r2SCAN meta-GGA gives Hf4SnPN2 (P-6m2) a quadrupole coupling size (N) of 0.135 MHz and a highest NQR line (N) of 0.101 MHz.